Simulation summary

cubic Ta₃Ga [Pm3̄n, No. 223], wavelength: 633, thickness: 10 | r2SCAN, from the optical spectrum | free-carrier plasma energy: 4.86 eV
Cs2LiAlF6 [P-3m1] | r2SCAN, of the electrons alone, at long wavelengths | linear birefringence: 0.014 | optical refractive index: 1.466
monoclinic Sn₂SiSe₄ [Pc, No. 7] | r2SCAN | electron effective mass m*: 0.82 m_e
AcThBiSb [R3m] | PBEsol with the coupling to phonons | γ: 6.16 mJ/(mol K²)
rhombohedral TlAsO₃ [R3̄, No. 148] | a calculation of effective masses (r2SCAN on HSE06's structure, without spin-orbit coupling) | average effective mass of holes with the r²SCAN functional: 0.91 m_e | conduction-band density of states effective mass: 0.38 m_e | electron effective mass in the lightest direction: 0.34 m_e | effective electron mass m_n* in the direction of largest mass: 0.42 m_e | interband spacing to the next-higher band at the electron band edge: 2.22 eV | valence-band DOS effective mass: 1.77 m_e
monoclinic SrB₆O₁₀ (strontium hexaborate) [Cc, No. 9] | r2SCAN+rVV10 | calculated E_gap: 5.3 eV
monoclinic Ba₂TiOF₆ [Cc, No. 9] | at 0 K, PBEsol | largest component of the clamped Pockels tensor: 27.59 pm/V | highest clamped EO figure of merit n³r: 169.5 pm/V | maximum clamped n³r/ε (ε along the applied field): 11.20 pm/V
rutile rhodium dioxide | r2SCAN | crystal density: 7.18 g/cm3 | ΔE vs. competing phases: -206 meV atom⁻¹ | cohesive energy per atom: 4.66 eV/atom | DOS at the Fermi level: 0.44 per eV per atom [measured: density 7.2 g/cm³]